Simulation summary

formula; symmetry; functional; average DOS within approximately ±0.2 eV of the Fermi level [states/eV per atom]; ⟨vF⟩ [10⁵ m/s]
TiNi2Al; Fm-3m; PBE; 0.880; 3.024